First-principles data

## Li2Tl2GeS4 (space group C222)
r2SCAN results
average volume per atom: 24.4 A^3/atom

## CsTi4Ru10Al4As2 (space group I4/mmm)
r2SCAN results
surface energy weighted by Wulff facet area fractions: 0.72 J m⁻²
proportion of the equilibrium particle surface occupied by the dominant facet type: 74 %
flatness of the crystal's equilibrium form: 5.94
elongation ratio of the Wulff shape: 1
ECS sphericity: 0.58
formation energy E_f of 5 nm NPs: -0.557 eV atom⁻¹

## K2AlF5 (space group P4/mmm)
a fit to the RPA's screening (on r2SCAN's bands) results
inverse screening length: 1.47 Å⁻¹

## Mn5Ge4O18 (space group P-421m)
r2SCAN results
remark: the magnetic order is undecided
maximum local magnetic moment: 2.44 Bohr magnetons
magnetization: 0.00 T
FM stabilisation energy against the most favourable competing order: -50 meV per magnetic atom

## Ho2ScHfRe6Os2(01-11) (space group P3m1)
r2SCAN results
surface formation energy: 2.72 J m⁻²

## Nb22Se5S6 (space group C2/m)
r2SCAN+rVV10 results
formation energy per atom: -0.69 eV atom⁻¹

## Dy2NiSn6 (space group Cmmm)
r2SCAN results
rigidity modulus: 44 GPa
Young's modulus (Y): 109 GPa

## Mg2InIrTeO8 (space group C2)
r2SCAN results
bulk elastic modulus: 123 GPa